Simulation summary

* MgLaAuAl(110) slab (F4̄3m), 12.7 Å film: optB88-vdW density of states within about 0.2 eV of the Fermi level 0.603 states/eV per atom
* TiMoS₂Se₂ (P3m1), point defect S(Se)⁰ (next to 3 Ti), 24-atom cell: DFT (LDA) (remark: doubtful) density of states within about 0.4 eV of the Fermi level 0.265 states/eV per atom
* L12 scandium trialuminide (Pm3̄m), point defect Nᵢ⁰, 32-atom cell, Sc-rich: DFT-PBEsol formation energy -0.7 eV
* Sn2Si3C2Ge3 (R3m), (11-20) surface, 5.6 Å film: DFT-r2SCAN surface energy 0.7 J/m2
* InAlBi₂(010) slab (Amm2), 9.1 Å film: DFT-PBEsol surface energy 0.5 J/m2
* Y4PN3 (Pm-3m): DFT-PBE elastic Debye temperature 546.2 K
* HfSTe, two-dimensional (2D) nanosheet: DFT-PBE lattice constant a 3.802 Å, height between the outermost atoms 3.203 Å
* CoAg (R-3m), (10-10) surface, 6.3 Å film: DFT (LDA) (remark: doubtful: it includes the strain energy of another functional's geometry) surface energy 1.6 J/m2
* In₂Ga₄SeS₅ (Cm): PBE0@PBE computed band gap 2.5 eV
* PtSe (P4₂/m): DFT (LDA) (remark: doubtful: the gap is so narrow that the bands may be crossed or inverted) computed band gap 0.1 eV
* Zn₂SiGeAs₄ (I4̄): DFT-PBE hole mass (harmonic mean over directions) 0.077 m_e, shear modulus (Hill average) 39.77 GPa, Young's modulus (Hill average) 98.80 GPa, highest zone-centre vibration of the computed cell 367.1 cm⁻¹, energy of mixing from ZnGeAs2 and ZnSiAs2 in the I-42d structure 0.223 meV/atom, Poisson's ratio (Hill average) 0.242
* In₄Ga₂As₅Sb (P3m1), point defect Sb(As)⁰ (site 1 of 5), 36-atom cell, from the pure elements: DFT-PBE formation energy 0.2 eV